DFT results

clean, flat (210) facet of CsCl-structured RuAl with Al termination, primitive surface unit cell
functional: r2SCAN meta-GGA
first interlayer spacing relaxation (negative if contracted): -21.8 %